Calculated properties

glassy Ga2O3, O atom (neighbours Ga at 1.83 Å (which has 4 O), Ga at 2.05 Å (6 O), Ga at 2.08 Å (4 O), Ga at 2.14 Å (5 O); 2.99 Å from the defect) at an O vacancy (charge +1; the missing O was bonded to 3 Ga; nearest metals Ga at 1.9 Å, Ga at 2.3 Å, Ga at 2.9 Å, Ga at 3.2 Å and Ga at 3.5 Å) / HSE06 on r2SCAN geometries (remark: not checked against measurements; a learned potential made the glass; this form is never the stable one in HSE06) / isotropic ¹⁷O hyperfine coupling: -58.5 MHz / principal ¹⁷O hyperfine value (smallest in size): -50.1 MHz / principal ¹⁷O hyperfine value (middle in size): -50.1 MHz / principal ¹⁷O hyperfine value (largest in size): -75.4 MHz
gaseous FeF2(CO)4⁺, sextet, cation of: tetracarbonyldifluoroiron / r2SCAN-D4//ωB97X-D3(BJ) (remark: a ground state's spin is unsure) / electronic energy of the doublet relative to the sextet: -0.43 eV
F on O's site in amorphous Ga-Zn oxide (Ga:Zn = 1:1), charge -1, as a fluoride ion, with two electrons trapped near it, with F bonded to Ga at 1.85 Å, Zn at 2.07 Å, Zn at 2.48 Å / DFT (r2SCAN) (remark: a learned potential made the glass; in a larger cell the conduction band may take its electrons) / highest harmonic wavenumber of the defect's atoms, with the host held: 474 cm-1 / Bader charge of that F: -0.78 e
atomic H adsorbed on Si(110), with one H on each top Si atom, coverage 0.80 per nm², reacted: H2 (with H from the surface, unbound) / ωB97M-V//r2SCAN+rVV10 (remark: not checked against measurements; other products may be lower) / reactive adsorption energy from the gas (negative if exothermic): -1.03 eV